Calculated properties

We ran rev-vdW-DF2//r2SCAN+rVV10 on the reaction O-[C4H12NSi]* + Ru(EtCp)2 → O-Ru(EtCp)* + [C4H12NSi]EtCp (Ru(EtCp)2 = bis(ethylcyclopentadienyl)ruthenium) at a full inhibitor layer of bis(dimethylamino)dimethylsilane (bound by SiMe2(NMe2)2 + H* → SiC4H12N* + C2H7N; 0.7 per nm²) on model SiOCH: methylated a-SiO2, 2.8 Si-CH3 nm⁻², 1.4 OH nm⁻² (lateral cell area: 1.45 nm²) (remark: not checked against measurements; a higher saddle may lie on the way; from a constrained structure, not a true saddle; one patch of a glass that a learned potential made; the slab may have a lower form) and found that its transition-state energy (relative to the separated reactants) is 3.13 eV and its activation barrier (from the adsorbed state) is 3.84 eV.
When the reaction Si-N + H2 → Si-H + H-N of one molecule with one Si-N bond in Si3N4 in the amorphous state (one representative bond, d(Si–N) = 1.74 Å, forming ∠Si–N–Si = 93° and 145°, attacked Si bound to 4 N, leaving N to 3 Si) is calculated with PBE0-D3(BJ) on r2SCAN+rVV10 geometries (remark: barely checked against measurements; a learned potential made the glass; other bonds change too; probably about 0.2 eV too low, to judge by coupled cluster on molecules; the attacked bond doesn't fully break), the transition-state energy (relative to the free gas and the empty glass) is 2.23 eV and the activation barrier (from the molecule's lowest state beside the bond) is 1.16 eV.
We ran optB88-vdW//r2SCAN+rVV10 on the reaction Hf(NMe2)4 → Hf(NMe2)3* + NMe2* (Hf(NMe2)4 = tetrakis(dimethylamido)hafnium) at a full inhibitor layer of CF3COOH (bound by CF3COOH → C2O2F3* + ½ H2; 6.3 per nm²), less one molecule per cell, on clean (0001) facet of Ru (lateral cell area: 1.57 nm²) (remark: not checked against measurements; the inhibitors move aside, over an unknown barrier) and found that its transition-state energy (relative to the separated reactants) is 1.01 eV, its shift of the transition-state energy by the inhibitor (inhibited less uninhibited surface, each at its best site) is 3.57 eV and its reaction energy (from the separated reactants to the adsorbed products) is -0.70 eV.
When the reaction Mo(CO)6 → Mo(CO)5* + CO* at a full inhibitor layer of hexanethiol (bound by HexSH → C6H13S* + ½ H2; 6.1 per nm²), less one molecule per cell, on clean (110) facet of W (lateral cell area: 1.48 nm²) is calculated with r2SCAN+rVV10 (remark: not checked against measurements; a lower path may exist; the reference layer relaxed to a lower form; the top may be a constrained point on the way into the layer), the transition-state energy (relative to the separated reactants) is 2.49 eV and the shift of the transition-state energy by the inhibitor (inhibited less uninhibited surface, each at its best site) is 8.09 eV.
When the reaction [C6H6N]* + HfCp2Me2 → Me* + [C6H6N]Hf(C5H5)2Me (HfCp2Me2 = bis(cyclopentadienyl)dimethylhafnium) at a full inhibitor layer of aniline (bound by aniline + OH* → C6H6N* + H2O; 4.2 per nm²) on amorphous HfO2 surface with an OH density of 6.7 nm⁻² (lateral cell area: 1.19 nm²) is calculated with optB88-vdW//r2SCAN+rVV10 (remark: not checked against measurements; one patch of a glass that a learned potential made), the transition-state energy (relative to the separated reactants) is 1.49 eV, the activation barrier (from the adsorbed state) is 2.34 eV, the reaction energy (from the separated reactants to the adsorbed products) is -0.72 eV and the reaction energy (from the separated reactants to the separated products) is 0.51 eV.
We ran r2SCAN+rVV10 on the reaction O-[C4H12NSi]* + AlMe3 → O-AlMe2* + [C4H12NSi]Me (AlMe3 = trimethylaluminium) at a full inhibitor layer of bis(dimethylamino)dimethylsilane (bound by SiMe2(NMe2)2 + H* → SiC4H12N* + C2H7N; 1.8 per nm²) on amorphous Al2O3 surface with an OH density of 7.2 nm⁻² (lateral cell area: 1.11 nm²) (remark: not checked against measurements; from a constrained structure, not a true saddle; one patch of a glass that a learned potential made; the slab has a lower form) and found that its transition-state energy (relative to the separated reactants) is 0.23 eV and its activation barrier (from the adsorbed state) is 1.93 eV.